Computed values

When rhombohedral AgScS2 in R3m is calculated with r2SCAN+rVV10, the static dielectric constant ε_0 is 17.4. We ran r2SCAN+rVV10 on orthorhombic ordered Rb0.8K1.2TlCl3 in Immm and found that its static dielectric constant ε_0 is 9.5. We ran r2SCAN+rVV10 on hexagonal PI3 (phosphorus triiodide) in P63 and found that its static dielectric constant ε_0 is 6.1. When PI3 (P63) is measured, the static permittivity is 3.66 (293 K). When LiSrBr3 in P63/mmc is calculated with r2SCAN meta-GGA, the static dielectric constant ε_0 is 7.3. When PbFCl-type bismuth oxide bromide is calculated with HSE06 hybrid DFT, the static dielectric constant ε_0 is 54.2. When KCd6(P3O10)(P2O7)2 in P21/m is calculated with r2SCAN meta-GGA, the static dielectric constant ε_0 is 8.7. We ran r2SCAN+rVV10 on monoclinic HgO (mercury(II) oxide) in C2/c and found that its static dielectric constant ε_0 is 10.9. When HgO (red, Pnma) is measured, the static permittivity is 12.6 (298 K, at 100 kHz). When monoclinic Rb2Ti3O7 in C2/m is calculated with r2SCAN meta-GGA, the static dielectric constant ε_0 is 23.4. We ran r2SCAN+D4 on monoclinic AgSCN (silver(I) thiocyanate) in C2/m and found that its static dielectric constant ε_0 is 7.0. When Ca4BiSbO in I4mm is calculated with r2SCAN meta-GGA, the static dielectric constant ε_0 is 19.2. When monoclinic ZnMoO4 (zinc molybdate) in P2/c is calculated with r2SCAN+D4, the static dielectric constant ε_0 is 19.4. In the lab, ZnMoO4 (P-1) shows a static permittivity of 8.67 (ceramic, microwave frequency). When orthorhombic Mg2TiO4 (magnesium orthotitanate) in Cmmm is calculated with r2SCAN meta-GGA, the static dielectric constant ε_0 is 46.3. Measurements on Mg2TiO4 (phase not stated) find a static permittivity of 14 (ceramic, at 1 MHz). We ran r2SCAN meta-GGA on triclinic VReO6 in P1 and found that its static dielectric constant ε_0 is 74.5. When orthorhombic Cs2PdBi2 in Cmcm is calculated with r2SCAN+rVV10, the static dielectric constant ε_0 is 13.4. When monoclinic NaSbO2 (sodium antimonite) in C2/c is calculated with HSE06 hybrid DFT, the static dielectric constant ε_0 is 10.8. We ran r2SCAN meta-GGA on orthorhombic Na5AsS4F2 in Amm2 and found that its static dielectric constant ε_0 is 6.8. When monoclinic ScZr2O5Br in P21/m is calculated with r2SCAN+D4, the static dielectric constant ε_0 is 15.0. We ran r2SCAN meta-GGA on monoclinic LuGaF6 in P21/c and found that its static dielectric constant ε_0 is 6.0. We ran DFT (PBEsol) on orthorhombic PbS (lead(II) sulfide) in Cmcm and found that its static dielectric constant ε_0 is 169.2. In experiments on PbS (Fm-3m), the static permittivity is 172 (300 K, low frequency). We ran r2SCAN meta-GGA on rhombohedral CaLaNSe in R3m and found that its static dielectric constant ε_0 is 23.0. We ran r2SCAN meta-GGA on α-BaZr(PO4)2 in C2/m and found that its static dielectric constant ε_0 is 13.6. When monoclinic Ca3Ga2N4 in C2/c is calculated with r2SCAN meta-GGA, the static dielectric constant ε_0 is 18.6. We ran r2SCAN+rVV10 on orthorhombic TeO2 (tellurium dioxide) in P212121 and found that its static dielectric constant ε_0 is 15.7. Experimentally, TeO2 (P41212) has a static permittivity of 23.4 (single crystal, 298 K). When calcite LuBO3 in R-3c is calculated with HSE06 hybrid DFT, the static dielectric constant ε_0 is 11.1. We ran r2SCAN+rVV10 on ZrSnSe4 in Cmc21 and found that its static dielectric constant ε_0 is 12.3. When triclinic ordered LiBr1.5Cl0.5O2 in P-1 is calculated with r2SCAN+rVV10, the static dielectric constant ε_0 is 7.1. We ran r2SCAN+D4 on HgI2-type zinc dichloride and found that its static dielectric constant ε_0 is 5.7. When CaSn(BO3)2 in R-3 is calculated with r2SCAN meta-GGA, the static dielectric constant ε_0 is 8.5. We ran r2SCAN meta-GGA on rhombohedral NbReO6 in R3 and found that its static dielectric constant ε_0 is 65.9. When KMgBO3 in P213 is calculated with r2SCAN meta-GGA, the static dielectric constant ε_0 is 5.9. We ran r2SCAN+D4 on monoclinic P2S3 (diphosphorus trisulfide) in C2 and found that its static dielectric constant ε_0 is 7.1. When monoclinic KSeCN (potassium selenocyanate) in P21/c is calculated with r2SCAN+rVV10, the static dielectric constant ε_0 is 4.9.